r2SCAN+rVV10 gives ScNi₂Te₃ [P2₁/m] an orbital-resolved DOS at E_F for Ni 3d (eV⁻¹ per Ni atom) of 0.99, an orbital-resolved DOS at E_F for Sc 3d (eV⁻¹ per Sc atom) of 0.40, an orbital-resolved DOS at E_F for Te 5s (eV⁻¹ per Te atom) of 0.012 and an orbital-resolved DOS at E_F for Te 5p (eV⁻¹ per Te atom) of 0.47.
DFT (r2SCAN) predicts that Al₈Ga₂Pt [C2/m] has an orbital-resolved DOS at E_F for Pt 5d (eV⁻¹ per Pt atom) of 0.081, an orbital-resolved DOS at E_F for Ga 4s (eV⁻¹ per Ga atom) of 0.075, an orbital-resolved DOS at E_F for Ga 4p (eV⁻¹ per Ga atom) of 0.25 and an orbital-resolved DOS at E_F for Al 3p (eV⁻¹ per Al atom) of 0.20.
DFT (r2SCAN) predicts that beta-uranium disilicide [P6/mmm] has an orbital-resolved DOS at E_F for U 6d (eV⁻¹ per U atom) of 0.26, an orbital-resolved DOS at E_F for U 5f (eV⁻¹ per U atom) of 1.42 and an orbital-resolved DOS at E_F for Si 3p (eV⁻¹ per Si atom) of 0.13.
DFT (r2SCAN) gives Zn₄CuPdLa₂ [Amm2] an orbital-resolved DOS at E_F for La 5d (eV⁻¹ per La atom) of 0.72, an orbital-resolved DOS at E_F for La 4f (eV⁻¹ per La atom) of 0.10, an orbital-resolved DOS at E_F for Pd 4d (eV⁻¹ per Pd atom) of 0.10, an orbital-resolved DOS at E_F for Cu 3d (eV⁻¹ per Cu atom) of 0.048 and an orbital-resolved DOS at E_F for Zn 3d (eV⁻¹ per Zn atom) of 0.007.
r2SCAN+U predicts that Ni₂Tl₂O₅ [P4/mmm] has an orbital-resolved DOS at E_F for Tl 6s (eV⁻¹ per Tl atom) of 0.26, an orbital-resolved DOS at E_F for Tl 6p (eV⁻¹ per Tl atom) of 0.031, an orbital-resolved DOS at E_F for Ni 3d (eV⁻¹ per Ni atom) of 0.20 and an orbital-resolved DOS at E_F for O 2p (eV⁻¹ per O atom) of 0.31.
DFT (r2SCAN) gives GaRh₂CaGe [P4/nmm] an orbital-resolved DOS at E_F for Ca 3d (eV⁻¹ per Ca atom) of 0.29, an orbital-resolved DOS at E_F for Rh 4d (eV⁻¹ per Rh atom) of 0.36, an orbital-resolved DOS at E_F for Ga 4s (eV⁻¹ per Ga atom) of 0.061, an orbital-resolved DOS at E_F for Ga 4p (eV⁻¹ per Ga atom) of 0.41, an orbital-resolved DOS at E_F for Ge 4s (eV⁻¹ per Ge atom) of 0.048 and an orbital-resolved DOS at E_F for Ge 4p (eV⁻¹ per Ge atom) of 0.26.
DFT (r2SCAN) gives Sn₃Ba₉N₂ [P3̄m1] an orbital-resolved DOS at E_F for Ba 5d (eV⁻¹ per Ba atom) of 0.13, an orbital-resolved DOS at E_F for Sn 5s (eV⁻¹ per Sn atom) of 0.002, an orbital-resolved DOS at E_F for Sn 5p (eV⁻¹ per Sn atom) of 0.091 and an orbital-resolved DOS at E_F for N 2p (eV⁻¹ per N atom) of 0.098.
DFT (r2SCAN) gives In₄PtCa [Cmcm] an orbital-resolved DOS at E_F for Ca 3d (eV⁻¹ per Ca atom) of 0.26, an orbital-resolved DOS at E_F for Pt 5d (eV⁻¹ per Pt atom) of 0.17, an orbital-resolved DOS at E_F for In 5s (eV⁻¹ per In atom) of 0.056 and an orbital-resolved DOS at E_F for In 5p (eV⁻¹ per In atom) of 0.27.
DFT (r2SCAN) predicts that IrFePb₂O₈ [Cmmm] has an orbital-resolved DOS at E_F for Pb 6s (eV⁻¹ per Pb atom) of 0.012, an orbital-resolved DOS at E_F for Pb 6p (eV⁻¹ per Pb atom) of 0.013, an orbital-resolved DOS at E_F for Fe 3d (eV⁻¹ per Fe atom) of 0.055, an orbital-resolved DOS at E_F for Ir 5d (eV⁻¹ per Ir atom) of 0.28 and an orbital-resolved DOS at E_F for O 2p (eV⁻¹ per O atom) of 0.041.
DFT (r2SCAN) predicts that SrLaMg4Pt2 [Amm2] has an orbital-resolved DOS at E_F for Sr 4d (eV⁻¹ per Sr atom) of 0.75, an orbital-resolved DOS at E_F for La 5d (eV⁻¹ per La atom) of 1.19, an orbital-resolved DOS at E_F for La 4f (eV⁻¹ per La atom) of 0.16 and an orbital-resolved DOS at E_F for Pt 5d (eV⁻¹ per Pt atom) of 0.16.
r2SCAN+rVV10 gives BiSrSb₂ [P4/mmm] an orbital-resolved DOS at E_F for Sr 4d (eV⁻¹ per Sr atom) of 0.23, an orbital-resolved DOS at E_F for Bi 6s (eV⁻¹ per Bi atom) of 0.034, an orbital-resolved DOS at E_F for Bi 6p (eV⁻¹ per Bi atom) of 0.51, an orbital-resolved DOS at E_F for Sb 5s (eV⁻¹ per Sb atom) of 0.048 and an orbital-resolved DOS at E_F for Sb 5p (eV⁻¹ per Sb atom) of 0.50.
DFT (r2SCAN) predicts that MoTaTi₂ [Immm] has an orbital-resolved DOS at E_F for Ti 3d (eV⁻¹ per Ti atom) of 1.22, an orbital-resolved DOS at E_F for Ta 5d (eV⁻¹ per Ta atom) of 0.77 and an orbital-resolved DOS at E_F for Mo 4d (eV⁻¹ per Mo atom) of 0.47.
DFT (r2SCAN) gives ordered ZnGa₀.₈Al₀.₂ [Pmmn] an orbital-resolved DOS at E_F for Zn 3d (eV⁻¹ per Zn atom) of 0.012, an orbital-resolved DOS at E_F for Ga 4s (eV⁻¹ per Ga atom) of 0.11, an orbital-resolved DOS at E_F for Ga 4p (eV⁻¹ per Ga atom) of 0.29 and an orbital-resolved DOS at E_F for Al 3p (eV⁻¹ per Al atom) of 0.25.
DFT (r2SCAN) gives Pd₂RhSc [P4/mmm] an orbital-resolved DOS at E_F for Sc 3d (eV⁻¹ per Sc atom) of 0.42, an orbital-resolved DOS at E_F for Rh 4d (eV⁻¹ per Rh atom) of 1.52 and an orbital-resolved DOS at E_F for Pd 4d (eV⁻¹ per Pd atom) of 0.78.
DFT (r2SCAN) predicts that Pt₃Ni₂ [P1̄] has an orbital-resolved DOS at E_F for Ni 3d (eV⁻¹ per Ni atom) of 0.95 and an orbital-resolved DOS at E_F for Pt 5d (eV⁻¹ per Pt atom) of 0.63.
DFT (r2SCAN) predicts that Ni₂DySi₂ [I4/mmm] has an orbital-resolved DOS at E_F for Dy 5d (eV⁻¹ per Dy atom) of 0.66, an orbital-resolved DOS at E_F for Ni 3d (eV⁻¹ per Ni atom) of 0.73 and an orbital-resolved DOS at E_F for Si 3p (eV⁻¹ per Si atom) of 0.32.
DFT (r2SCAN) gives Au₂Ge₂Bi [I4/mmm] an orbital-resolved DOS at E_F for Au 5d (eV⁻¹ per Au atom) of 0.097, an orbital-resolved DOS at E_F for Ge 4s (eV⁻¹ per Ge atom) of 0.081, an orbital-resolved DOS at E_F for Ge 4p (eV⁻¹ per Ge atom) of 0.28, an orbital-resolved DOS at E_F for Bi 6s (eV⁻¹ per Bi atom) of 0.015 and an orbital-resolved DOS at E_F for Bi 6p (eV⁻¹ per Bi atom) of 0.62.
DFT (r2SCAN) predicts that La6Rh2IrPt [R3] has an orbital-resolved DOS at E_F for La 5d (eV⁻¹ per La atom) of 0.68, an orbital-resolved DOS at E_F for La 4f (eV⁻¹ per La atom) of 0.077, an orbital-resolved DOS at E_F for Rh 4d (eV⁻¹ per Rh atom) of 0.16, an orbital-resolved DOS at E_F for Ir 5d (eV⁻¹ per Ir atom) of 0.15 and an orbital-resolved DOS at E_F for Pt 5d (eV⁻¹ per Pt atom) of 0.094.
DFT (r2SCAN) predicts that Sn₃ZnAu₄Sr₂ [P4̄m2] has an orbital-resolved DOS at E_F for Sr 4d (eV⁻¹ per Sr atom) of 0.55, an orbital-resolved DOS at E_F for Au 5d (eV⁻¹ per Au atom) of 0.095, an orbital-resolved DOS at E_F for Zn 3d (eV⁻¹ per Zn atom) of 0.005, an orbital-resolved DOS at E_F for Sn 5s (eV⁻¹ per Sn atom) of 0.042 and an orbital-resolved DOS at E_F for Sn 5p (eV⁻¹ per Sn atom) of 0.50.
DFT (r2SCAN) gives PdAu2Bi [Pmmn] an orbital-resolved DOS at E_F for Pd 4d (eV⁻¹ per Pd atom) of 0.21, an orbital-resolved DOS at E_F for Au 5d (eV⁻¹ per Au atom) of 0.087, an orbital-resolved DOS at E_F for Bi 6s (eV⁻¹ per Bi atom) of 0.024 and an orbital-resolved DOS at E_F for Bi 6p (eV⁻¹ per Bi atom) of 0.43.
DFT (r2SCAN) predicts that L12 Ir₃Ti has an orbital-resolved DOS at E_F for Ti 3d (eV⁻¹ per Ti atom) of 0.36 and an orbital-resolved DOS at E_F for Ir 5d (eV⁻¹ per Ir atom) of 0.66.
DFT (r2SCAN) predicts that Ni₂Y₃ [Cmmm] has an orbital-resolved DOS at E_F for Y 4d (eV⁻¹ per Y atom) of 0.89 and an orbital-resolved DOS at E_F for Ni 3d (eV⁻¹ per Ni atom) of 0.28.
DFT (r2SCAN) predicts that Y2InGe2 [P4/mbm] has an orbital-resolved DOS at E_F for Y 4d (eV⁻¹ per Y atom) of 0.57, an orbital-resolved DOS at E_F for In 5s (eV⁻¹ per In atom) of 0.23, an orbital-resolved DOS at E_F for In 5p (eV⁻¹ per In atom) of 0.22, an orbital-resolved DOS at E_F for Ge 4s (eV⁻¹ per Ge atom) of 0.061 and an orbital-resolved DOS at E_F for Ge 4p (eV⁻¹ per Ge atom) of 0.21.
DFT (r2SCAN) gives Rh₂Cs₃O₆ [R3̄] an orbital-resolved DOS at E_F for Rh 4d (eV⁻¹ per Rh atom) of 0.30 and an orbital-resolved DOS at E_F for O 2p (eV⁻¹ per O atom) of 0.093.